Simulation summary

[r2SCAN meta-GGA] Nb3Fe3N(111) (No. 227), spin-restricted: surface formation energy = 2.67 J m⁻²